DFT results

With AM05, we obtain for a (001) surface slab of Fe4Sn6Y (~9 Å thick, indexed on the ordered crystal's axes, outermost Sn replaced by Pb) a workfunction of 3.80 eV.
Calculations on the (11-20) surface of InScZn in P63mc, no. 186 (d_slab = 8.9 Å) with DFT-r2SCAN yield a workfunction of 4.42 eV.
With DFT-HSE06, we obtain for the (11-20) surface of Hf2CSb in P63/mmc (5.1 Å film) a workfunction of 3.96 eV.
Calculations on the (11-20) surface of AuC2InTi4 in P-6m2, no. 187 (d_slab = 6.1 Å) with DFT-PBEsol yield a workfunction of 3.56 eV.
Calculations on the (001) surface of SrIrSi in P213 (9.7 Å film) with DFT-HSE06 yield a workfunction of 2.17 eV.
Calculations on the (010) surface of YTaIr2Sb2 in Pmn21 (9.0 Å film) with SCAN+rVV10 yield a workfunction of 3.55 eV.
Calculations on the (1 1 0) surface of Cu2HgSe2SiTe2 in Fmm2, no. 42 (d_slab = 8.9 Å) with HISS (remark: doubtful: this k-mesh is coarse for a metal) yield a workfunction of 5.65 eV.
Calculations on the (1 1 0) surface of Al4Cu3Mn in P4/mmm, no. 123 (d_slab = 6.2 Å) with DFT-PBEsol yield a workfunction of 4.64 eV.
With DFT-r2SCAN, we obtain for the (010) surface of Zr2Co2Al in Immm (15.6 Å film) a workfunction of 4.18 eV.
Calculations on a (100) film of CoPt2Ni4 (about 8 Å thick (on the ordered crystal's own axes), with Au for the outermost Pt) with DFT-PBEsol yield a workfunction of 5.10 eV.
With MS-PBEl, we obtain for the (0 1 0) surface of CoGa2 in Cmcm, no. 63 (d_slab = 12.6 Å) a workfunction of 3.90 eV.
With DFT-PBEsol, we obtain for a (100) surface slab of B2Fe4Nb (~8 Å thick, indexed on the ordered crystal's axes, outermost Fe replaced by Os) a workfunction of 5.16 eV.